DFT results

Ba2GeAs2 [P21/c] | DFT (r2SCAN) | average distance between Ba and its 7 nearest neighbours 3.434 angstrom
Ba2MgGa2As4 [C2/m] | DFT (r2SCAN) | average distance between Ba and its 7 nearest neighbours 3.395 angstrom
BaIn2O4 [No. 11] | hybrid DFT (HSE06) | average distance between Ba and its 7 nearest neighbours 2.778 angstrom
BaSrGeAs2 [No. 4] | DFT (r2SCAN) | average distance between Ba and its 7 nearest neighbours 3.386 angstrom | average distance between Sr and its 7 nearest neighbours 3.327 angstrom